hexagonal BaBrI in P-62m | PET-OMat-S+D3(BJ) (machine-learned potential) | bulk modulus: 28 GPa
α-PbO2-type magnesium fluoride, (010) surface, 5.6 Å thick film | GW (G₀W₀@PBEsol) (remark: doubtful) | calculated band gap: 11.3 eV [measured: bulk MgF2 (P42/mnm): band gap = 12.2 eV]